CaIrRh (Imma) by PBEsol (remark: without LO-TO splitting) => highest zone-center phonon frequency 252 cm-1
ScAgZnAl (F-43m) by PBEsol => bulk modulus 101 GPa
SrCaPt2Ga (Imm2) by HSEsol => calculated band gap 0.00 eV
Cd1 K2 Si1 Te4 (I-42m), sheared by +2.4% between the [110] and [001] axes by r²SCAN+D4 => mean electronic relative permittivity 6.029, long-wavelength refractive index (mean over directions) 2.455
Al2 As1 In2 P3 (R3m) by r²SCAN+D3(BJ) => calculated band gap 1.16 eV
Co1 Fe2 (Fd-3m), fixed Fe2Pd cell by HSE06 => net magnetic moment 2.60 μB/atom
Ga7N2P2As3 (R3m), +1.5% biaxial strain in the (0001) plane, other dimensions held by HSE06 => energy relative to the unstrained cell 5.473 meV/atom, mean in-plane stress, positive in tension 2.983 GPa
Ag1 Ga1 Zr1 (Amm2) by r2SCAN => density of states within about 0.4 eV of the Fermi level 0.573 states/eV per atom, Drude plasma energy (mean over directions) 4.032 eV, resistivity times mean free path, ρλ (mean over directions) 14.41 10⁻¹⁶ Ω m²
O2 Sc1 (P-1) by HSE03 => volume 11.0 Å³/atom
Co1 Fe1 Rh1 Si1 (F-43m), +2% [001] uniaxial strain, lateral dimensions fixed by LDA => net magnetic moment 1.14 μB/atom
C1 Sn7 (Amm2) by PBEsol (remark: without LO-TO splitting) => highest zone-center phonon frequency 455 cm-1
Cu3 Fr1 S2 (P-3m1) by r2SCAN => static dielectric constant 6.5
Al1 B4 N5 (I-4), under an applied pressure of 6 GPa by BEEF-vdW => volume 6.7 Å³/atom
Ag1 Cu6 Pt1 (P4/mmm) by MACE-MPA-0 (machine-learned potential) => elastic constant C44 77.62 GPa, Poisson's ratio (Hill average) 0.334, longitudinal speed of sound in a polycrystal 4.338 km/s, transverse speed of sound in a polycrystal 2.166 km/s, elastic Debye temperature 305.4 K
Ba3SSe2 (C2/c) by PET-OMAD-S (machine-learned potential) => lowest optical phonon at the zone centre (negative if imaginary) 61.95 cm⁻¹, mean lattice thermal conductivity at 300 K 3.236 W/(m K), mean lattice thermal conductivity at 300 K with a single isotope of each element 3.254 W/(m K)
Ge4 Si1 Sn1 (Imm2), under an applied pressure of 4.5 GPa by HSE12s => calculated smallest direct gap 0.692 eV
Br1 Cs1 H1 I1 (Pm) by PBEsol+D3(BJ) => calculated band gap 3.89 eV
Bi1 K4 Sb1 Zn1 (R3m) by SCAN0 (remark: doubtful: it includes the strain energy of another functional's geometry) => energy of mixing from K4ZnSb2 and K4ZnBi2 in the R-3m structure 0.703 meV/atom
Ca1 Ga1 Ti1 (P4/nmm) by HSE06 => volume 23.4 Å³/atom
GeHfO4 (Cmmm) by HSE06+BSE => refractive index at 589 nm with excitons 2.076
Mn2 Ni1 Pt9 (P-3m1), under biaxial strain of +2.4% in the (0001) plane, other dimensions fixed by PET-OMat-S (machine-learned potential) (remark: without LO-TO splitting) => highest zone-center phonon frequency 188 cm-1
Cu2 Si1 Sr1 (P6_3/mmc), fixed CaCu2Si cell by r2SCAN => calculated band gap 0.00 eV
Au1 Ti2 (I4/mmm) by rMS-RPBEl => volume 17.0 Å³/atom
Be1 P2 Rb4 (R-3m) by PBEsol => elastic Debye temperature 169.8 K
Ag2 Ca1 Zn2 (I4/mmm) by r2SCAN => density of states within about 0.2 eV of the Fermi level 0.411 states/eV per atom, Drude plasma energy (mean over directions) 6.532 eV, Drude plasma energy (in the basal plane) 6.402 eV, Drude plasma energy (along c) 6.785 eV, resistivity times mean free path, ρλ (mean over directions) 10.73 10⁻¹⁶ Ω m², resistivity times mean free path, ρλ (in the basal plane) 11.07 10⁻¹⁶ Ω m²
Bi4 Ca1 O8 Sr1 (Cm) by r²SCAN+D3(BJ) => density 7.441 g/cm³, mean distance to the nearest neighbour 2.113 Å, lattice constant a 19.14 Å, lattice constant b 4.284 Å, lattice constant c 5.961 Å, β of the conventional cell 94.44 °
RbCdInI6 (P312) by r²SCAN+D3(BJ)-ATM => hole mass (harmonic mean over directions) 1.218 m_e
Au3 W2 Zn1 (P4/mmm) by PBEsol => lowest optical phonon at the zone centre (negative if imaginary) 48.15 cm⁻¹
Cd4 Hg1 Se4 Te1 (Imm2), fixed HgZn4Se4Te cell by PET-OMAD-S (machine-learned potential) (remark: without LO-TO splitting) => highest zone-center phonon frequency 251 cm-1
F3 Mo1 Na3 O3 (R3), -1.5% (0001) biaxial strain by PBEsol (remark: without LO-TO splitting) => highest zone-center phonon frequency 906 cm-1
Pb6 Se7 Sn1 (R-3m) by PET-MAD-S 1.6 (machine-learned potential) => volume 29.3 Å³/atom
Cd1 Pb4 S1 Se4 (I-4m2), fixed CdHg4SSe4 cell by r2SCAN => mean distance to the nearest neighbour 2.619 Å, mean distance from the Pb site to its 4 nearest neighbours 2.699 Å